## lanthanum ruthenium scandium oxide (La2RuScO6) (space group P4/mmm), at 3 GPa
PBEsol results
density of electronic states g(E) within roughly 0.2 eV on either side of the Fermi level: 0.339 states/eV per atom
spin polarization P close to the Fermi level: -19.12 %

## tantalum zirconium nitride (TaZr2N3) (space group I4/mmm)
PBEsol results
density of electronic states g(E) within roughly 0.2 eV on either side of the Fermi level: 0.352 states/eV per atom

## WSe2, sheet, on the lattice of PtSe2
r2SCAN results
remark: doubtful
density of electronic states g(E) within roughly 0.2 eV on either side of the Fermi level: 0.471 states/eV per atom

## Co2ZrV2 (space group I4/mmm)
PBE results
density of electronic states g(E) within roughly 0.2 eV on either side of the Fermi level: 0.792 states/eV per atom

## D022 vanadium trialuminide (space group I4/mmm)
r2SCAN results
remark: doubtful
density of electronic states g(E) within roughly 0.2 eV on either side of the Fermi level: 0.160 states/eV per atom

## ordered Hf0.5Zr0.5N (space group P4/nmm), biaxially strained by +1% in the (001) plane
PBE results
density of electronic states g(E) within roughly 0.2 eV on either side of the Fermi level: 0.315 states/eV per atom
strain-induced change in total energy: 4.231 meV atom⁻¹
mean biaxial stress (tension positive): 5.657 GPa

## CoPt2NiSi4 (space group Pm), +4.5% biaxial strain in the (001) plane
r2SCAN results
density of electronic states g(E) within roughly 0.2 eV on either side of the Fermi level: 0.309 states/eV per atom

## B2 ErZn, ε_[110] = +1%, uniaxial
r²SCAN+D4 results
density of electronic states g(E) within roughly 0.2 eV on either side of the Fermi level: 1.262 states/eV per atom
mean Fermi velocity ⟨v_F⟩: 2.450 10⁵ m/s
spin polarization P close to the Fermi level: -45.58 %
highest spin magnetic moment among all atomic sites: 2.773 Bohr magnetons
axial stress under uniaxial loading (tensile positive): 0.943 GPa